{"compound": "Zr2Te", "space_group": "Cmcm", "system": "-3% biaxial strain in the (010) plane", "method": "r²SCAN", "maximum distance from Zr to its first-shell neighbors [angstrom]": 3.183, "strain perpendicular to the (010) plane [%]": 2.528}
{"compound": "HfZr6In", "space_group": "Amm2", "system": "+1.6% uniaxial strain along [001]", "method": "r²SCAN", "maximum distance from Zr to its first-shell neighbors [angstrom]": 3.379, "mean ε_trans [%]": -0.522}
{"compound": "B1 Sb2 Ti2 Zr4", "space_group": "Amm2, orthorhombic", "system": "-1% (100) biaxial strain", "method": "r²SCAN", "maximum distance from Zr to its first-shell neighbors [angstrom]": 3.093, "strain perpendicular to the (100) plane [%]": 0.861}
{"compound": "Hf1 Si8 Ti2 Zr1", "space_group": "Pm, monoclinic", "system": "+1.6% (100) biaxial strain", "method": "r²SCAN", "maximum distance from Zr to its first-shell neighbors [angstrom]": 2.906, "strain perpendicular to the (100) plane [%]": -0.904}
{"compound": "Hf1 Te6 Ti1 Zr1", "space_group": "Cm, monoclinic", "system": "uniaxial strain ∥ [010]: +1%", "method": "r²SCAN+D3(BJ)", "maximum distance from Zr to its first-shell neighbors [angstrom]": 2.907, "mean ε_trans [%]": -0.243}
{"compound": "Cs2 Cu2 Te4 Zr1", "space_group": "C222, orthorhombic", "system": "-0.75% (001) biaxial strain", "method": "HSE06", "maximum distance from Zr to its first-shell neighbors [angstrom]": 2.723, "strain perpendicular to the (001) plane [%]": 0.424}
{"compound": "Te8 Ti1 W1 Zr2", "space_group": "C2/m, monoclinic", "system": "-3% (100) biaxial strain", "method": "r²SCAN+rVV10", "maximum distance from Zr to its first-shell neighbors [angstrom]": 2.873, "strain perpendicular to the (100) plane [%]": 2.362}
{"compound": "Zr4HfTaMo2C8", "space_group": "C2/m", "system": "+1% biaxial strain in the (001) plane", "method": "r²SCAN", "maximum distance from Zr to its first-shell neighbors [angstrom]": 2.347, "strain perpendicular to the (001) plane [%]": -0.595}
{"compound": "ZrTi3B2", "space_group": "P-1", "system": "+0.75% biaxial strain in the (100) plane", "method": "r²SCAN", "maximum distance from Zr to its first-shell neighbors [angstrom]": 2.554, "strain perpendicular to the (100) plane [%]": -0.319}
{"compound": "Co3 Hg1 Zn2 Zr3", "space_group": "Amm2, orthorhombic", "method": "GGA-PBEsol", "maximum distance from Zr to its first-shell neighbors [angstrom]": 3.009}
{"compound": "Se3 Zr1", "space_group": "P2_1/m, monoclinic", "system": "uniaxial strain ∥ [001]: -0.8%", "method": "HSE06+D3", "maximum distance from Zr to its first-shell neighbors [angstrom]": 2.869, "mean ε_trans [%]": 0.057}
{"compound": "orthorhombic CaZrO3", "space_group": "Pnma, orthorhombic", "method": "HSE06", "maximum distance from Zr to its first-shell neighbors [angstrom]": 2.100}
{"compound": "Al1 Cr1 O2 Zr6", "space_group": "Amm2, orthorhombic", "system": "under 8 GPa", "method": "r²SCAN", "maximum distance from Zr to its first-shell neighbors [angstrom]": 2.324, "ΔV/V_0 [%]": -4.865}
{"compound": "Pd1 Si1 Zr1", "space_group": "Pnma, orthorhombic", "system": "+1.5% (001) biaxial strain", "method": "r²SCAN", "maximum distance from Zr to its first-shell neighbors [angstrom]": 3.520, "strain perpendicular to the (001) plane [%]": -1.006}
{"compound": "O3 Sr1 Zr1", "space_group": "Cmcm, orthorhombic", "system": "under 5 GPa", "method": "r²SCAN", "maximum distance from Zr to its first-shell neighbors [angstrom]": 2.083, "ΔV/V_0 [%]": -2.895}
{"compound": "N1 V2 Zr1", "space_group": "Cmmm, orthorhombic", "method": "r²SCAN", "maximum distance from Zr to its first-shell neighbors [angstrom]": 2.289}